gaseous NbCl5(py), name: pentachloro(pyridine)niobium; ωB97M-V//ωB97X-D3(BJ); contribution of niobium 4d atomic orbitals to the molecular orbital holding the excess electron in the relaxed anion: 69 %; contribution of chlorine 3p atomic orbitals to the molecular orbital holding the excess electron in the relaxed anion: 24 %; portion of the geometry-optimised anion's extra-electron orbital falling outside the shells occupied in the free atoms: 6 %; RMS radius of the excess-electron orbital in the relaxed anion: 1.7 Å